First-principles data

formula, system, functional, remark, isotropic ²⁹Si hyperfine coupling a [MHz], axial ²⁹Si hyperfine coupling b (A∥ = a + 2b) [MHz]
diamond cubic silicon, "(Zn_Si + C_Si) complex, charge -1, spin 1/2, about Cs symmetry, nucleus: Si with 3 Si at 2.34 to 2.36 Å and 1 Zn at 2.42 Å, 3.78 Å from the atom with the most spin", DD-PBE0 on HSE06 geometries, "rough, as it's sensitive to the k-mesh; the isotropic part lacks core polarization", 8.64, -0.92
4H-silicon carbide, "(Vac_Si + Vac_C) complex, 4H polytype, charge 0, spin 1, on the hexagonal site of Si and the quasi-cubic site of C, about Cs symmetry, nucleus: Si with 4 C at 1.83 to 1.91 Å, 1.83 Å from the atom with the most spin, mean of 2 alike, the highest in isotropic coupling's size of 3 such", r2SCAN on HSE06 geometries, the ground state is unsure; the isotropic part lacks core polarization, 12.1, -0.29